Computed values

At the PBEsol level, tetragonal Nb5V2 in No. 139 shows an atomic volume of 16.2 A^3/atom. At the r2SCAN level, BaRhSbO6 in P-31c shows a magnetization M of 0.22 Bohr magnetons per atom. According to HSE06+D3, monoclinic In3GaSe3S in No. 8 (+1% equibiaxial strain in (100)) has an a of 16.90 Å, a cell length b of 3.953 Å, a unit-cell parameter c of 6.863 Å, a density ρ of 4.989 g/cm3, an avg. NN distance rNN of 2.536 Å and a distance from selenium to the closest atom in its first coordination shell of 2.468 Å. At the PBEsol level, monoclinic Mg3Zn2CdS3Se3 in No. 8 shows an atomic volume of 23.4 A^3/atom. At the r2SCAN level, GdCdAsO in P4/nmm shows an atomic volume of 19.3 A^3/atom. At the r2SCAN level, rhombohedral Mg3Hg5S8 in No. 160 shows a calculated direct band gap of 0.662 eV. At the PET-OMat-S (machine-learned potential) level, tetragonal FeCo5Li2 in No. 139 (uniaxially strained by -1.6% along [100]) shows an atomic volume of 11.0 A^3/atom. At the MS-B86bl level, Ca2TaPt4Si3 in P-4m2 shows an atomic volume of 18.1 A^3/atom.